Computed values

| Compound | Space group | Theory | Resistivity × MFP, worst axis [×10⁻¹⁶ Ω m²] |
|---|---|---|---|
| Zr2Rh5ZnB2 | P4/mbm | DFT-r2SCAN | 136 |
| HfPd6Au5 | Cmmm | DFT-r2SCAN | 16.2 |
| Ti8CoAl2 | Immm | DFT-r2SCAN | 77.9 |
| SnP4 | P21/c | DFT-r2SCAN | 122 |
| ZrMo | P4/nmm | DFT-r2SCAN | 13.8 |
| Ti8Nb2Rh | C2/m | DFT-r2SCAN | 24.6 |
| Ba6Pd2N | P21/c | DFT-r2SCAN | 61.9 |
| PtZn3 | Pmmn | DFT-r2SCAN | 15.3 |